Simulation summary

Formula, Symmetry, Case, Method, Remark, Result
hexagonal Ti3ZnC2, P63/mmc, "neutral vacant Ti site (6-fold site), periodic cell with 48 atoms", DFT (r2SCAN), -, "avg. 1NN radial relaxation around the defect (+ outward, − inward) 0.101 Å; maximum host-atom displacement 0.104 Å"
tetragonal EuAu2Ge2, I4/mmm, "(100) facet, 4.4-Å-thick slab", LDA+U+SOC, -, work function φ 4.47 eV
Bi2Sb2Se3Te3, -, "neutral antisite Sb on the Te sublattice (3-fold site) in a sheet, periodic cell with 20 atoms", LAK, doubtful, VBM depth below vacuum 5.18 eV
tetragonal Zr4RhGe, I422, "substitutional Sb impurity at the Ge site, substituted fraction x = 1/4", BEEF-vdW, doubtful: it includes the strain energy of another functional's geometry, energy of substitution 0.49 eV
monoclinic Sc2InN3, P2/m, "neutral vacant In site, periodic cell with 24 atoms", OFR2, "doubtful: the moment doesn't fit the electron count, so bands are partly filled on this k-mesh", total magnetic moment per cell 2.772 Bohr magnetons; largest atomic spin magnetic moment 0.387 Bohr magnetons
monoclinic InSiTe3, C2/m, "atomically thin sheet, 2L", rVV10, -, VBM depth below vacuum 5.32 eV
tetragonal CoCu8, I4/mmm, -, r2SCAN+rVV10, -, density of states within about 0.2 eV of the Fermi energy 0.326 states/eV per atom; degree of spin polarisation around E_F -9.88 %; largest atomic spin magnetic moment 1.851 Bohr magnetons
hexagonal Sr2NiSi3, P-62m, -, DFT (r2SCAN), -, density of states within about 0.4 eV of the Fermi energy 0.314 states/eV per atom
Ti4GaS8, F-43m, "(001) surface, 9.8 Å film", DFT (PBEsol), -, surface energy per unit area 0.28 J/m2
tetragonal MgScZr2, P4mm, -, DFT (r2SCAN), -, density of states within about 0.2 eV of the Fermi energy 1.146 states/eV per atom; avg. Fermi velocity v_F 2.010 10⁵ m/s
CuC2NH2Br, P-1, "sheet, 1 layer", HSE06+D3, -, energy of cleavage 0.25 J/m2
monoclinic HfSi2O6, C2/c, "neutral antisite Si on the Hf sublattice, 36-atom supercell, elemental reference states", DFT-LDA, doubtful: it includes the strain energy of another functional's geometry, E_form 4.60 eV